HSE06+D3 run on VPSe3 [R-3, No. 148] finished: calculated energy band gap = 2.4 eV
PBE run on lithium gold oxide (LiAuO2) [C2/m, No. 12] finished: calculated energy band gap = 1.2 eV
HSE06 run on thallium vanadium oxide (Tl3VO4) [I-42m, No. 121] finished: calculated energy band gap = 1.0 eV
HSE06 run on KTl2O2F3 [R-3m] finished: calculated energy band gap = 1.7 eV
an optimally tuned hybrid with spin-orbit coupling run on Pt3S2Cl2 [Immm] finished: calculated energy band gap = 1.8 eV
an optimally tuned hybrid with spin-orbit coupling run on Hg3S2I2 [I213] finished: calculated energy band gap = 3.0 eV [observed: Hg3S2I2 (Imma): band gap = 2.25 eV (indirect)]
DD-r2SCANH with spin-orbit coupling run on calcium bismuth selenide (CaBi2Se4) [R-3m, No. 166] finished: calculated energy band gap = 0.5 eV
HSE06 run on NbI2Cl2 [Immm, No. 71] finished: calculated energy band gap = 1.9 eV
HSE06 run on RbAuTeO6 [Imma, No. 74] finished: calculated energy band gap = 2.0 eV
HSE06+D3 run on TlTbP2Se6 [P21, No. 4] (remark: 4f levels left out) finished: calculated energy band gap = 2.0 eV
HSE06 run on indium selenide (InSe) [I-42d, No. 122] finished: calculated energy band gap = 1.7 eV [observed: InSe (phase not stated): band gap = 1.26 eV (bulk)]
HSE06 run on CaSO4 [P-6m2, No. 187] finished: calculated energy band gap = 4.7 eV
HSE06 run on cesium silver gold sulfide (CsAgAu2S2) [Cmcm, No. 63] finished: calculated energy band gap = 3.1 eV
GW (G₀W₀@r2SCAN) run on barium strontium chloride (BaSr2Cl6) [Immm, No. 71], start: r²SCAN finished: calculated energy band gap = 8.1 eV
HSE06 run on Te2SO7 [Pmn21, No. 31] finished: calculated energy band gap = 4.6 eV
r2SCAN+rVV10 run on nickel platinum sulfide (NiPtS2) [Pmmm, No. 47] finished: calculated energy band gap = 0.0 eV